First-principles data

With r²SCAN, we obtain for HfC (Fm-3m, cubic) (tensile loading in the [111] direction, uniaxial stress state) (remark: past the first instability in r2SCAN) a Hf-C bond length (most elongated bond of this type) under a tensile strain of 32.5% of 2.542 Å, a Hf-C bond length (most elongated bond of this type) under a tensile strain of 35% of 2.561 Å, a Hf-C bond length (most elongated bond of this type) under a tensile strain of 37.5% of 2.580 Å and a Hf-C bond length (most elongated bond of this type) under a tensile strain of 40% of 2.598 Å.